Computed values

Compound; Symmetry; Method; Remark; Excess enthalpy over a mechanical mixture of I4/mcm SrSnO3 and I4/mcm SrHfO3 [meV per atom]
Sr2HfSnO6; I4/m, No. 87; GGA-PBEsol; doubtful: the cell and its end members may not have kept one structure; -15.22